With DFT-r2SCAN, we obtain for a Re-for-Ga substitution in CuAu-I Ga0.5Al0.5As (ordered alloy) a r_min(Re–As), charge state q = +2 of 2.41 Å, a Re dopant offset from the lattice site at q = +2 of 0.04 Å, a r_min(Re–As), charge state q = +1 of 2.41 Å, a Re dopant offset from the lattice site at q = +1 of 0.03 Å, a r_min(Re–As), charge state q = 0 of 2.41 Å and a Re dopant offset from the lattice site at q = 0 of 0.02 Å.